Calculated properties

- chalcopyrite AgGaTe<sub>2</sub>, Se-for-Ga substitution (Se<sub>Ga</sub>), on 1 of 8 sublattice sites: hybrid DFT (HSE06) calculated widest gap near the Fermi level 0.549 eV, calculated gap between filled and empty levels 0.517 eV, net spin moment of the cell 1 μB, largest spin moment on one atom 0.325 μB [observed: undoped AgGaTe2 (chalcopyrite, I-42d): band gap 1.32 eV (300 K)]